Simulation summary

| formula | theory | remark | result |
|---|---|---|---|
| P63/mmc WSe2(0001) on P-4m2 AlGaAs2(112) [zincblende (110)] | r²SCAN+rVV10 with HSE06 band edges | - | valence band offset ΔE_v (positive if lower in AlGaAs₂) 0.42 eV; conduction band offset ΔE_c (positive if lower in AlGaAs₂) 0.08 eV |
| lanthanum vanadate (001) [P2₁/c] on top of HgCdO₂(100) [C2/m] | r²SCAN+rVV10 with HSE06 band edges | - | valence band offset ΔE_v (positive if lower in HgCdO₂) -1.44 eV; conduction band offset ΔE_c (positive if lower in HgCdO₂) 1.83 eV |
| barium zincate (01-12) [P3₁21] on top of CuRhO₂(01-12) [R-3m] | r²SCAN+rVV10 with HSE06 band edges | - | valence band offset ΔE_v (positive if lower in CuRhO₂) -0.58 eV; conduction band offset ΔE_c (positive if lower in CuRhO₂) 1.11 eV |
| Pmn21 AgCd2GaS4(100) on Fm-3m LiI(100) | r²SCAN+rVV10 with HSE06 band edges | - | valence band offset ΔE_v (positive if lower in LiI) 0.49 eV; conduction band offset ΔE_c (positive if lower in LiI) -2.25 eV |
| lithium oxide (111) [Fm-3m] on top of silver cobalt oxide (0001) [P6₃/mmc] | r²SCAN+rVV10 with HSE06 band edges | - | valence band offset ΔE_v (positive if lower in AgCoO₂) -2.78 eV; conduction band offset ΔE_c (positive if lower in AgCoO₂) 1.09 eV |
| gallium oxide (10-11) [R-3c] on top of magnesium metagermanate (110) [C2/c] | r²SCAN+rVV10 with HSE06 band edges | - | valence band offset ΔE_v (positive if lower in MgGeO₃) -0.15 eV; conduction band offset ΔE_c (positive if lower in MgGeO₃) -0.11 eV |
| YNiSb(110) [F-43m] on top of gallium arsenide (110) [F-43m] | r²SCAN+rVV10 with HSE06 band edges | - | valence band offset ΔE_v (positive if lower in GaAs) 0.27 eV; conduction band offset ΔE_c (positive if lower in GaAs) -0.63 eV |
| Fm-3m NdN(100) on Cmcm Sr3Sn2O7(100) | r²SCAN+rVV10 with HSE06 band edges | 4f levels left out | valence band offset ΔE_v (positive if lower in Sr₃Sn₂O₇) 2.67 eV; conduction band offset ΔE_c (positive if lower in Sr₃Sn₂O₇) -0.96 eV |
| P21/m PbTi3O7(100) on P21/c Sr2B2O5(001) | r²SCAN+rVV10 with HSE06 band edges | - | valence band offset ΔE_v (positive if lower in Sr₂B₂O₅) 0.98 eV; conduction band offset ΔE_c (positive if lower in Sr₂B₂O₅) -1.90 eV |
| barium stannate (100) [Pm-3m] on top of BaHfN₂(001) [P4/nmm] | r²SCAN+rVV10 with HSE06 band edges | - | valence band offset ΔE_v (positive if lower in BaHfN₂) -1.68 eV; conduction band offset ΔE_c (positive if lower in BaHfN₂) -1.24 eV |
| P63/mmc CaIn2P2(10-10) on F-43m LiAlSi(110) | r²SCAN+rVV10 with HSE06 band edges | - | valence band offset ΔE_v (positive if lower in LiAlSi) -0.04 eV; conduction band offset ΔE_c (positive if lower in LiAlSi) 0.64 eV |
| neodymium(III) sulfide (101) [Pnma] on top of SiGe(110) [F-43m] | r²SCAN+rVV10 with HSE06 band edges | 4f levels left out | valence band offset ΔE_v (positive if lower in SiGe) -0.86 eV; conduction band offset ΔE_c (positive if lower in SiGe) -0.44 eV |
| P63/mmc BaNiO3(10-10) on R-3m RbSmS2(10-14) | r²SCAN+rVV10 with HSE06 band edges | 4f levels left out | valence band offset ΔE_v (positive if lower in RbSmS₂) -1.22 eV; conduction band offset ΔE_c (positive if lower in RbSmS₂) -1.11 eV |
| xenon(110) [Fm-3m] on top of alumina(100) [C2/m] | r²SCAN+rVV10 with HSE06 band edges | - | valence band offset ΔE_v (positive if lower in Al₂O₃) -0.15 eV; conduction band offset ΔE_c (positive if lower in Al₂O₃) 0.18 eV |
| CuBSe₂(101) [I-42d] on top of calcium orthogermanate (010) [Pnma] | r²SCAN+rVV10 with HSE06 band edges | - | valence band offset ΔE_v (positive if lower in Ca₂GeO₄) 2.60 eV; conduction band offset ΔE_c (positive if lower in Ca₂GeO₄) -0.51 eV |
| copper selenophosphate (010) [Pmn2₁] on top of iron disilicide (110) [Cmce] | r²SCAN+rVV10 with HSE06 band edges | - | valence band offset ΔE_v (positive if lower in FeSi₂) -0.21 eV; conduction band offset ΔE_c (positive if lower in FeSi₂) -0.76 eV |
| 4H SiC(11-20) on C2/c Ta2O5(100) | r²SCAN+rVV10 with HSE06 band edges | - | valence band offset ΔE_v (positive if lower in Ta₂O₅) 2.05 eV; conduction band offset ΔE_c (positive if lower in Ta₂O₅) 0.50 eV |
| thorium oxyselenide (001) [P4/nmm] on top of SrZnF₄(001) [I4₁/a] | r²SCAN+rVV10 with HSE06 band edges | - | valence band offset ΔE_v (positive if lower in SrZnF₄) 4.67 eV; conduction band offset ΔE_c (positive if lower in SrZnF₄) -1.67 eV |
| C2/m SrBi2O4(100) on Pmc21 ScAlN2(110) [wurtzite (10-10)] | r²SCAN+rVV10 with HSE06 band edges | - | valence band offset ΔE_v (positive if lower in ScAlN₂) -0.98 eV; conduction band offset ΔE_c (positive if lower in ScAlN₂) -1.65 eV |
| alumina(0001) [R-3c] on top of BaMg₂Bi₂(0001) [P-3m1] | r²SCAN+rVV10 with HSE06 band edges | - | valence band offset ΔE_v (positive if lower in BaMg₂Bi₂) -5.07 eV; conduction band offset ΔE_c (positive if lower in BaMg₂Bi₂) 2.56 eV |
| yttrium orthosilicate (20-1) [C2/c] on top of InGaSb₂(100) [P-4m2] [zincblende (110)] | r²SCAN+rVV10 with HSE06 band edges | - | valence band offset ΔE_v (positive if lower in InGaSb₂) -3.94 eV; conduction band offset ΔE_c (positive if lower in InGaSb₂) 2.51 eV |
| R-3m B(01-12) on F-43m BeSe(110) | r²SCAN+rVV10 with HSE06 band edges | - | valence band offset ΔE_v (positive if lower in BeSe) 1.36 eV; conduction band offset ΔE_c (positive if lower in BeSe) 0.08 eV |
| R-3c GaF3(10-14) on R-3m LaSb5O12(10-14) | r²SCAN+rVV10 with HSE06 band edges | - | valence band offset ΔE_v (positive if lower in LaSb₅O₁₂) -3.16 eV; conduction band offset ΔE_c (positive if lower in LaSb₅O₁₂) -0.11 eV |
| thallium indium ditelluride (110) [I4/mcm] on top of lanthanum oxysulfide (0001) [P-3m1] | r²SCAN+rVV10 with HSE06 band edges | - | valence band offset ΔE_v (positive if lower in La₂O₂S) 1.23 eV; conduction band offset ΔE_c (positive if lower in La₂O₂S) -1.94 eV |